DFT results

MgAg2ZrSe4 in I-4, #82 / AM05 / electron effective mass: 0.81 electron masses